Calculated properties

Within PBE+D3(BJ), ordered Mg0.5Cd0.5Se (11-20) [R3m] (film thickness 10.8 Å) is found to have an EA of 4.0 eV.